{"formula": "clean RuAl(110) slab", "case": "Cl atom (bonded to W, and to Ru of the surface; one of 4 alike) of intact adsorbed WCl5, adsorbate coverage of 1.00 per nm²", "xc": "r²SCAN on r²SCAN+rVV10 geometries", "remark": "at best metastable, as a reacted form is lower; may include a change of magnetic state", "Cl Bader charge (core-hole state, incl. hole charge) [e]": -0.02, "gain in QTAIM electron population of the adsorbate due to the core hole (exaggerates the charge transfer)": 0.72}
{"formula": "clean NiAl(110) slab", "case": "Cl atom (bonded to Ta, and to Al of the surface; one of 4 alike) of intact adsorbed TaCl5, adsorbate coverage of 1.08 per nm²", "xc": "r²SCAN on r²SCAN+rVV10 geometries", "Q_Bader of Cl (ground state) [e]": -0.69, "Cl Bader charge (core-hole state, incl. hole charge) [e]": -0.09, "gain in QTAIM electron population of the adsorbate due to the core hole (exaggerates the charge transfer)": 0.64}